First-principles data

gaseous Nb(O)H3, name: trihydridooxoniobium by ωB97M-V without VV10//ωB97X-D3(BJ) -> net dipole moment 2.30 D
Ge–Sr pair (neutral atoms, isolated), lowest electronic state found, positive when Sr carries the partial positive charge by scalar-relativistic r2SCAN -> dipole moment at R = 1.3 Å 6.31 D, dipole moment at R = 1.4 Å 6.55 D, dipole moment at R = 1.5 Å 6.80 D, dipole moment at R = 1.6 Å 7.05 D, dipole moment at R = 1.8 Å 7.62 D, dipole moment at R = 2 Å 8.35 D
gaseous GaMe(OEt), name: ethoxo(methyl)gallium by ωB97M-V without VV10//ωB97X-D3(BJ) -> net dipole moment 0.95 D
gaseous Ir(MeCp)2, name: bis(methylcyclopentadienyl)iridium by ωB97M-V without VV10//ωB97X-D3(BJ) -> net dipole moment 0.57 D